compound; symmetry; case; method; remark; result
the aqueous conversion of [Cr(C6H5O7)(OH)(H2O)2]⁻ (octahedral, quartet, ligand bound by 1 alcohol O and 2 carboxyl O, protonated at carboxyl O) to [Cr(C6H4O7)(H2O)3]⁻ (octahedral, quartet, ligand bound by 1 alcohol O and 2 carboxyl O); -; "balanced by liquid water; ligand, in any protonation state: citrate"; r2SCAN-D4/SMD//B3LYP-D4 with no outer waters; not checked against measurements; standard Gibbs energy difference (products − reactants) at 25 °C 19.5 kJ/mol
the reaction Al(acac)(CH3)* → Al(acac)* + CH3* on Al/Cu-terminated η2-CuAl(001) (axes b < c < a); -; acac: acetylacetonate; rev-vdW-DF2; "this method missed its lab check; the barrier may be too low, as DFT didn't follow the whole path; a much lower path may exist"; activation energy (E_a) relative to the adsorbed reactant state 1.75 eV
WC; P-6m2, #187; WC-type structure, in compression along [0001], other stresses relaxed; RPBE; -; "compressive Cauchy stress at a compressive strain of 12% 139.3 GPa; compressive Cauchy stress at a compressive strain of 14% 169.5 GPa; compressive Cauchy stress at a compressive strain of 16% 199.3 GPa; compressive Cauchy stress at a compressive strain of 18% 219.7 GPa; compressive Cauchy stress at a compressive strain of 19% 216.3 GPa; compressive Cauchy stress at a compressive strain of 20% 210.3 GPa"
4H-SiC; -; fluorine–scandium complex (F_{C}–Sc_{Si}), 4H polytype, charge -1, spin 1/2, on the hexagonal site of Si and the quasi-cubic site of C, about Cs symmetry, nucleus: Si with 3 C at 1.87 to 1.94 Å, 2.84 Å from the atom with the most spin, mean of 2 alike; HSE06; the isotropic part lacks core polarization; "isotropic hyperfine interaction with the ²⁹Si nucleus -249 MHz; anisotropic ²⁹Si hyperfine constant b (A∥ = a + 2b) -26.4 MHz"
gas-phase dissociation ScEt2(NH2) → ScEt(NH2) + C2H5; -; -; ωB97M-V//ωB97X-D3(BJ); not checked against measurements; ΔE_diss(0 K) 2.88 eV
beta-Si3N4 (0001) (clean surface); -; "Si atom (in H6NSi3; bonded to 2 H and N, and to N of the surface; Si-N 1.76 Å, Si-surface N 1.78 Å; one of 2 alike) of reacted trisilylamine (split into H6NSi3 (on N and Si) and 3 × H (on Si)), coverage 0.67 per nm²"; HSE06 ΔSCF on r2SCAN+rVV10 geometries; "its lab check passed, but had no case like this; the surface is metastable, as it has a lower form; other products may be lower"; "Si 2p3/2 core ionization energy (relative to the vacuum level of the surface with no adsorbate, calibrated using one experimental peak) 107.49 eV; Si 2p3/2 binding energy shift relative to the substrate peak 0.68 eV"
NbSi2; P6222; O trapped at a vacancy of Si, O next to 1 Si, including the vacancy's formation, O taken from H2O with release of H2, removed Si referred to the pure element; r²SCAN; not checked against measurements; "solution energy without ZPE correction 2.87 eV; dissolution energy including zero-point vibrational energy 2.64 eV"
Si; -; gold–bismuth complex (Au_{Si}–Bi_{Si}), net spin 0 μB at charge 0 and 1 μB at charge -1; DD-r2SCAN + one-dimensional multiphonon theory with HSE06 coupling; "the spin is unsure; other routes probably dominate; such values missed their lab check badly, and real capture can be far faster"; direct multiphonon electron capture cross-section at 300 K, charge state 0 6.6e-20 cm²